DFT results

Task: estimate the DFT (PBEsol) result for the (110) surface plane of Ga1 In2 Te3 (I4/mmm) (6.1 Å film) (remark: doubtful).
Answer: DOS near EF (about ±0.2 eV) 0.361 states/eV per atom

Q: What does BEEF-vdW give for the (010) surface plane of Pb5 Sn1 Te6 (C2/m) (6.8 Å film) (remark: doubtful: it includes the strain energy of another functional's geometry)?
A: The γ_surf is 0.45 J m⁻².